DFT results

W₂NbIr (Ama2); DFT-PBEsol; lowest zone-centre optic mode frequency (negative when imaginary) 62.04 cm-1